DFT results

Formula & Symmetry & Method & Remark & Formation energy [eV per atom] \\
\hline
ordered In₀.₅Al₀.₅Se & #12 & DFT-LDA & doubtful: it includes the strain energy of another functional's geometry & -0.6 \\
Ni₂CuZn₄ & #139 & TM & - & -0.1 \\
ordered Al₀.₈Ga₀.₂P₀.₂As₀.₈ & #160 & BEEF-vdW & - & -0.5 \\
PbSnSTe & #12 & r²SCAN & - & -0.4 \\